Simulation summary

1. hafnium oxide (P4<sub>2</sub>/nmc), Na-on-Hf substitution, with the pure elements as reservoirs: rev-vdW-DF2 with HSE06 band edges (remark: not checked against measurements) energy of defect formation with the Fermi level at the gap centre 5.48 eV, q minimizing the formation energy E<sub>f</sub>(q) at E<sub>F</sub> = E<sub>g</sub>/2 above the VBM -3 e
2. the gas-phase reaction Ti(MeCp)(NMe2)3 → Ti(MeCp)H(NMe2)2 + MeN=CH2: transition-state theory on r2SCAN-D4//PBE0-D3(BJ) (remark: not checked against measurements) log10[k∞(200 °C)/s⁻¹] -10.9, log10[k∞(300 °C)/s⁻¹] -6.8, log10[k∞(400 °C)/s⁻¹] -3.9
3. perovskite RbTaO3, stress-free, space group Pm-3m, pseudocubic axes a ≤ b ≤ c, single domain at 0 K and fixed strain: DFT-LDA (remark: the same calculation in r2SCAN+rVV10 missed its lab check; a very soft mode makes the permittivity uncertain along one axis; functionals disagree over twofold along one direction; functionals disagree on whether it's polar; the soft mode is very sensitive to the pseudopotentials) lowest eigenvalue of ε(0) 930, intermediate principal static relative permittivity 1140, largest principal static dielectric constant 1140
4. amorphous InGaZnO<sub>4</sub> quenched at 3 K/ps, Ga atom (neighbours O at 1.81, 1.93, 1.97, 1.98 and 2.00 Å; nearest metal Zn at 3.09 Å; 3.71 Å from the defect) at interstitial H (charge +1; as a hydroxyl; nearest metals Zn at 2.4 Å, Zn at 2.5 Å, In at 2.7 Å, Ga at 2.7 Å and Zn at 2.8 Å): LAK ΔSCF on r2SCAN geometries (remark: not checked against measurements; a learned potential made the glass; includes a lasting rearrangement of the glass; without the cell's charged background, about 0.2 eV higher per unit of positive charge) Ga 2p core-level binding energy shift relative to the Ga average in the defect-free film -0.55 eV
5. adsorbate-free CoSi<sub>2</sub>(111) cut to expose an intact Si-Co-Si sandwich layer, surface Si atom (bonded to 3 Co and 3 Si, and to O of the adsorbate; 0.1 Å below the adsorbate-free surface's top heavy atom) beside intact adsorbed acetic acid, coverage 0.91 per nm²: r2SCAN on r2SCAN+rVV10 geometries (remark: at best metastable, as a reacted form is lower) Bader atomic charge q(Si) in the electronic ground state 0.95 e, Bader charge of Si with the core hole (hole charge included) 0.14 e
6. the gas-phase reaction WF5I → WF5 + I: a collision-limit estimate on r2SCAN-D4//PBE0-D3(BJ) (remark: not checked against measurements) maximum possible log10 k∞ at 200 °C, k∞ in s⁻¹ -4.9, maximum possible log10 k∞ at 300 °C, k∞ in s⁻¹ -1.0, maximum possible log10 k∞ at 400 °C, k∞ in s⁻¹ 1.7
7. gas-phase ion-pair formation e⁻ + Cu(NHMe) → Cu⁻ + NHMe⁺ (rearranged) + e⁻: r2SCAN-D4//ωB97X-D3(BJ) (remark: not checked against measurements) thermochemical reaction threshold ΔE(0 K) 7.12 eV
8. zinc-doped GaAs (F-43m) with a dopant concentration of 8.1×10²⁰ atoms/cm³ (3.7% of the gallium replaced), periodic array of neutral dopants, at the undoped r2SCAN lattice, no spin-orbit coupling: TASK on r2SCAN geometries (remark: not checked against measurements) zone-folding-corrected Fermi velocity ratio v<sub>F</sub>(doped)/v<sub>F</sub>(undoped band) 0.99, retained spectral weight (unfolded band, Fermi surface) 95 %, fraction of the band's weight on zinc at the Fermi surface 2.9 %, band weight on replaced host atom (undoped, at FS) 1.0 %